First-principles data

r²SCAN predicts that stannite CuZn2GaSe4 (space group I-42m) has a lattice thermal conductivity along a at 300 K by the Boltzmann equation in r2SCAN of 9.17 W/(m K), a lattice thermal conductivity along b at 300 K by the Boltzmann equation in r2SCAN of 9.17 W/(m K), a lattice thermal conductivity along c at 300 K by the Boltzmann equation in r2SCAN of 9.94 W/(m K), a free path beyond which half of the heat is carried at 300 K by the Boltzmann equation in r2SCAN of 149.7 nm, a mean lattice thermal conductivity with one isotope of each element at 300 K by the Boltzmann equation in r2SCAN of 9.59 W/(m K) and a share of the heat-carrying phonons' scattering that is by four-phonon collisions at 300 K by the Boltzmann equation in r2SCAN of 13.2 %.